First-principles data

calcium palladium fluoride (CaPdF4) (I4/mcm, No. 140) was studied in DFT (r2SCAN), where its strongest infrared line equals 310 cm-1, its strongest infrared line's intensity equals 388 km/mol, its total infrared intensity equals 1502 km/mol and its highest polar longitudinal frequency equals 567 cm-1. Within PBEsol + spin-orbit coupling, ThGeSe (I4/mmm, No. 139) is found to have a phonon-limited resistivity at 300 K of 35.0 μΩ cm. K3Mo2O7Br (P63/mmc, No. 194) was studied in DFT (r2SCAN), where its highest polar longitudinal frequency equals 974 cm-1. Within DFT (r2SCAN), barium indium rhodium oxide (Ba3InRhO6) (R-3c, No. 167) (temp. 300 K) is found to have a lattice thermal conductivity (a) of 4.7 W/(m K), a lattice thermal conductivity (b) of 4.7 W/(m K) and a lattice thermal conductivity (c) of 8.1 W/(m K). Within DFT (r2SCAN), Lu2Si2O7 (P21/c, No. 14) is found to have a nearest neighbours (Si–O) of 1.62 Å and a nearest neighbours (Lu–O) of 2.20 Å. Within DFT (r2SCAN), CaPdSeO6 (P312, No. 149) is found to have a largest shear thickness coupling k2 of 0.9 %, a largest clamped film e31f of 0.40 C/m² and a largest harvesting figure of 1.5 GPa. Within HSE06 + spin-orbit coupling, holes in the valence band of bismuth magnesium scandium oxide (BiMg2ScO6) (R3, No. 146) is found to have a Seebeck coefficient at 900 K (doping 1e+18 per cm³) of 894 μV/K, a Seebeck coefficient at 900 K (doping 1e+19 per cm³) of 696 μV/K, a Seebeck coefficient at 900 K (doping 1e+20 per cm³) of 497 μV/K and a Seebeck coefficient at 900 K (doping 1e+21 per cm³) of 299 μV/K. barium palladium fluoride (Ba2PdF6) (Cmce, No. 64) was studied in DFT (r2SCAN), where its strongest infrared line equals 268 cm-1, its strongest infrared line's intensity equals 341 km/mol, its total infrared intensity equals 1888 km/mol and its highest polar longitudinal frequency equals 563 cm-1. Ca2BrClF2 (P4mm) (at 300 K) was studied in r2SCAN+rVV10, where its frequency below which heat is carried (50%) equals 75 cm-1 and its frequency below which heat is carried (90%) equals 246 cm-1. Within DFT (r2SCAN), O3-type NaCrS2 (remark: without LO-TO splitting) is found to have a top optical phonon of 342 cm-1. Within HSE06 + spin-orbit coupling, electron transport in monoclinic Sr2SiO4 is found to have a highest power factor over relaxation time (300 K) of 2.7 ×10¹⁰ W/(m K² s), a highest power factor over relaxation time (600 K) of 7.4 ×10¹⁰ W/(m K² s) and a highest power factor over relaxation time (900 K) of 13 ×10¹⁰ W/(m K² s). Ag2SiTe2Se (Cmc21) was studied in DFT (r2SCAN) (remark: signs depend on the cell's orientation), where its second-harmonic coefficient (d31) equals -135 pm/V, its second-harmonic coefficient (d33) equals 94.5 pm/V and its second-harmonic coefficient (d32) equals -89.9 pm/V. Holes in the valence band of fresnoite (Ba2TiSi2O8) was studied in r2SCAN + spin-orbit coupling, where its Seebeck coefficient at 900 K (doping 1e+18 per cm³) equals 830 μV/K, its Seebeck coefficient at 900 K (doping 1e+19 per cm³) equals 632 μV/K, its Seebeck coefficient at 900 K (doping 1e+20 per cm³) equals 434 μV/K and its Seebeck coefficient at 900 K (doping 1e+21 per cm³) equals 234 μV/K. Holes in Ca2LaTaN4 (Pmn21) was studied in HSE06 + spin-orbit coupling, where its Seebeck coefficient at 600 K (doping 1e+18 per cm³) equals 726 μV/K, its Seebeck coefficient at 600 K (doping 1e+19 per cm³) equals 527 μV/K, its Seebeck coefficient at 600 K (doping 1e+20 per cm³) equals 331 μV/K and its Seebeck coefficient at 600 K (doping 1e+21 per cm³) equals 152 μV/K. Within PBEsol on HSE06 bands + spin-orbit coupling, holes in the valence band of indium aluminum antimonide (InAl3Sb4) (P-43m, No. 215) is found to have a highest phonon energy of 40 meV. Holes in the valence band of barium strontium titanium selenide (BaSrTiSe4) (P21/m, No. 11) was studied in HSE06 + spin-orbit coupling, where its highest power factor over relaxation time (300 K) equals 15 ×10¹⁰ W/(m K² s), its highest power factor over relaxation time (600 K) equals 29 ×10¹⁰ W/(m K² s) and its highest power factor over relaxation time (900 K) equals 35 ×10¹⁰ W/(m K² s). Within DFT (r2SCAN), Ba(BF4)F (Pmn21, No. 31) is found to have a volume of 13.6 Å³/atom. YWN3 (Pm) (at 600 K) was studied in DFT (r2SCAN), where its cubic forces at classical thermal displacements percent of harmonic equals 18, its four phonon percent of heat carrying phonons scattering equals 8 and its tunnelling percent of conductivity equals 3. Within HSE06 + spin-orbit coupling, holes in the valence band of tungsten molybdenum oxide (WMoO6) (Amm2, No. 38) is found to have a Seebeck coefficient at 600 K (doping 1e+18 per cm³) of 784 μV/K, a Seebeck coefficient at 600 K (doping 1e+19 per cm³) of 585 μV/K, a Seebeck coefficient at 600 K (doping 1e+20 per cm³) of 387 μV/K and a Seebeck coefficient at 600 K (doping 1e+21 per cm³) of 190 μV/K. Within DFT (r2SCAN), In2AlN3 (Cmc21) is found to have a refractive indices for light polarised (along a) of 2.459, a refractive indices for light polarised (along b) of 2.462 and a refractive indices for light polarised (along c) of 2.480. SrZn(SO4)2 (R-3, No. 148) was studied in DFT (r2SCAN), where its highest phonon frequency equals 1208 cm-1, its highest longitudinal phonon frequency at gamma equals 1207 cm-1, its mean phonon frequency equals 479 cm-1, its Debye temperature of the mean phonon frequency equals 920 K, its widest phonon gap equals 338 cm-1 and its zero point energy equals 89.1 meV/atom. RuOF3 (P212121) (at 300 K) was studied in DFT (r2SCAN), where its lattice thermal conductivity equals 4.1 W/(m K), its isotopically pure lattice thermal conductivity equals 4.2 W/(m K), its lattice thermal conductivity in 100 nm grains equals 3.0 W/(m K), its lattice thermal diffusivity equals 1.6 mm²/s, its isochoric heat capacity equals 2.65 MJ/(m³ K) and its heat capacity weighted anharmonic linewidth percent of frequency equals 1.4. Within r2SCAN+U and HSE06, calcium tantalum vanadium oxide (Ca2TaVO6) (P-1, No. 2) is found to have a static permittivity of 23.7. Within r2SCAN+U, iron chromium iridium oxide (FeCrIrO6) (P-31c, No. 163) is found to have a rms displacement along one axis at 0 K (Fe) of 0.041 Å, a rms displacement along one axis at 0 K (Cr) of 0.039 Å, a rms displacement along one axis at 0 K (Ir) of 0.026 Å and a rms displacement along one axis at 0 K (O) of 0.052 Å. In2SnSiP4 (Fmm2) (at 600 K) was studied in DFT (r2SCAN) (remark: metallic, and in good metals electrons carry most of the heat; the lattice part leaves out scattering by electrons, so may be too high), where its lattice thermal conductivity equals 3.7 W/(m K), its isotopically pure lattice thermal conductivity equals 3.7 W/(m K), its lattice thermal conductivity in 100 nm grains equals 2.2 W/(m K), its lattice thermal diffusivity equals 2.2 mm²/s, its isochoric heat capacity equals 1.70 MJ/(m³ K) and its heat capacity weighted anharmonic linewidth percent of frequency equals 2.6. bismuth manganese indium oxide (Bi2MnInO6) (P1, No. 1) was studied in r2SCAN+U, where its spontaneous polarisation equals 96.3 μC/cm² and its switching barrier upper bound equals 133 meV/atom. Within DFT (r2SCAN), AuCd-type MoPt (temp. 300 K) (remark: metallic, and in good metals electrons carry most of the heat; the lattice part leaves out scattering by electrons, so may be too high) is found to have an electronic thermal conductivity by Wiedemann Franz at 300 K of 41 W/(m K), a lattice thermal conductivity of 16 W/(m K), an isotopically pure lattice thermal conductivity of 18 W/(m K), a lattice thermal conductivity in 100 nm grains of 11 W/(m K), a lattice thermal diffusivity of 6.1 mm²/s, an isochoric heat capacity of 2.59 MJ/(m³ K) and a heat capacity weighted anharmonic linewidth percent of frequency of 0.48. Within r2SCAN + spin-orbit coupling, Ba5TeS4 (C2/m) is found to have a undoped carriers of each sign (900 K) of 7.3e+14 per cm³. Experimentally, AgGaSiSe4 (orthorhombic) has a density of 5.003 g/cm³ (180 K, calculated from X-ray cell). Within r2SCAN+rVV10, AgGaSiSe4 (I-4, No. 82) is found to have an energy above hull of 0.0 meV/atom, a cohesive energy of 3.64 eV/atom and a density of 5.11 g/cm³. Within HSE06 + spin-orbit coupling, electron transport in bismuthinite (Bi2S3) is found to have a Seebeck coefficient at 300 K (doping 1e+18 per cm³) of -477 μV/K, a Seebeck coefficient at 300 K (doping 1e+19 per cm³) of -280 μV/K, a Seebeck coefficient at 300 K (doping 1e+20 per cm³) of -102 μV/K and a Seebeck coefficient at 300 K (doping 1e+21 per cm³) of -21 μV/K. Within r2SCAN + spin-orbit coupling, CrB-type TaB (remark: The undoped crystal's own electrons and holes change the coefficient by 10 μV/K or more up to 10²¹ per cm³ at 300 K, up to 10²¹ at 600 K and up to 10²¹ at 900 K, and the second set's often at heavier doping and lower temperature too. Those values, of which some even have their sign reversed, hang on the overlap, and on giving electrons and holes the same relaxation time. r2SCAN can close a real gap. HSE06 gives these bands no gap) is found to have a undoped carriers of each sign (300 K) of 2.9e+21 per cm³, a undoped carriers of each sign (600 K) of 3e+21 per cm³ and a undoped carriers of each sign (900 K) of 3e+21 per cm³. Within DFT (r2SCAN), monazite-type SrSeO4 is found to have a rms displacement along one axis at 0 K (Sr) of 0.042 Å, a rms displacement along one axis at 0 K (Se) of 0.037 Å and a rms displacement along one axis at 0 K (O) of 0.066 Å.